Simulation summary

Calculations on the (110) surface of RhCoAl2 [P4/mmm] (4.2 Å film) with PBEsol (remark: doubtful: it includes the strain energy of another functional's geometry) yield an E_surf of 2.43 J m⁻².

Calculations on Ni2CdO4 [Fd-3m] with r2SCAN yield a DOS near EF (about ±0.4 eV) of 0.427 states/eV per atom, an electron spin polarization in an energy window around EF of 99.96 % and a maximum local spin moment of 0.943 μB.

With TPSS, we obtain for Ag3Bi [Pm-3m] (remark: doubtful) a DOS near EF (about ±0.4 eV) of 0.314 states/eV per atom.

Calculations on cesium hexafluoroarsenate (CsAsF6) [R-3] with PET-OMAD-S (machine-learned potential) yield a volume per atom of 17.8 A^3/atom.

Calculations on the Mg_Na defect in Ti2Na2Sb2O [I4/mmm] (1 out of 10) with r2SCAN+rVV10 yield a DOS near EF (about ±0.4 eV) of 0.441 states/eV per atom.

Calculations on the In_Mg defect (next to 1 Se and 3 Te) in ordered Cd0.25Mg0.75Se0.25Te0.75 [Pmm2] (1 out of 12) with WC (remark: doubtful: it includes the strain energy of another functional's geometry) yield a ΔE_sub of 1.97 eV.

Calculations on the (11-20) surface of hexagonal MnCoGe [P63/mmc] (6.1 Å film) with PBEsol (remark: doubtful: it includes the strain energy of another functional's geometry) yield an E_surf of 2.12 J m⁻².

Calculations on the (11-20) surface of BaCd2P2 [P-3m1] (6.7 Å film) with r2SCAN yield an E_surf of 0.69 J m⁻².

With LDA, we obtain for a 2D slab of ScSnSbTe4 (remark: doubtful) an IP of 4.51 eV.

With PBE, we obtain for a CdSnPBi(11-20) slab [R3m] (slab thickness = 6.7 Å) an E_surf of 0.41 J m⁻².

Calculations on the Cl_Te defect (site 1 of 2) in ordered WS0.5Se0.5Te [P3m1] (1 out of 8) with LAK yield a calculated largest energy gap near the Fermi level of 0.371 eV and a calculated HOMO-LUMO energy gap ΔEHL of 0.000 eV.

Calculations on the Cl_Te defect (site 1 of 6) in ordered W0.75Mo0.25S0.5Te1.5 [Pm] (with 8.33% chlorine) with r2SCAN+D3(BJ) yield a lattice constant a of 6.209 Å, a b lattice parameter of 3.387 Å, a length of lattice vector c of 13.72 Å, an average distance from the impurity site to the 3 nearest atoms of 2.706 Å and a change in cell volume per atom of -1.057 %.